Computed values

crystal, space group, observed, method, B0 [GPa]
Y4P4TeSe3, Cm, -, PET-MAD-S 1.6 (machine-learned potential), 74
Ge7 Ta10, "P-31m, no. 162", -, PET-MAD-S 1.6 (machine-learned potential), 167
Pt5 Rh6 Ta1, "Cmmm, no. 65", -, MACE-MPA-0 (machine-learned potential), 268
cubic BaSnO3, -, "bulk modulus 145.87 GPa (cubic, ceramic, 298 K, about 95% dense, derived from measured E and G)", vdW-DF3-opt1, 148
Ag1 Co2 Cu1, "R-3m, no. 166", -, PET-OMat-S (machine-learned potential), 143
Co2 Hf4 Sb1 Sn1, "P-1, no. 2", -, PET-OMat-S (machine-learned potential), 114
W2Mo5CrN8, P3m1, -, PET-OMat-S (machine-learned potential), 324
Si4GeCSn2, Pm, -, PET-OMat-S (machine-learned potential), 74
Ti4RhAg, P4/mmm, -, GGA-PBEsol, 146
Ag1 Cu3 In4 Te8, "R3m, no. 160", -, PET-MAD-S 1.6 (machine-learned potential), 42
Co1 Rh2 Ru1, "R-3m, no. 166", -, GGA-PBEsol, 283
Ba2 Cd2 Cu2 S5, "C2/m, no. 12", -, MACE-MPA-0 (machine-learned potential), 37
Ge3 Rh1 Sr1, "I4mm, no. 107", -, GGA-PBEsol, 91
Pb3 Se4 Zn1, "Pm-3m, no. 221", -, DFT-LDA, 62
Sr2AcYO4I2, Amm2, -, MACE-MPA-0+D3(BJ) (machine-learned potential), 40
Ca2 N1 Sb1 Sr1, "P4/mmm, no. 123", -, vdW-DF2, 51
V8Mo4Cr, C2/m, -, SevenNet-l3i5 (machine-learned potential), 185
Hf1 Ni1 Ti1 Zr1, "I4/mmm, no. 139", -, PET-OMat-S (machine-learned potential), 116
Hg1 Mg1 Se1 Te3 Zn2, "P1, no. 1", -, HSE, 45
As6 Be4 N1 Sb1 Si4, "P1, no. 1", -, PET-OMat-S (machine-learned potential), 77
Au3AgCu2, P4/mmm, -, PET-OMat-S (machine-learned potential), 126
As1 Ba1 P2, "P-1, no. 2", -, GGA-PBEsol, 45
Sn2NiF6, P-3, -, GGA-PBEsol, 24
SrAg2Zn, R3m, -, SevenNet-l3i5 (machine-learned potential), 44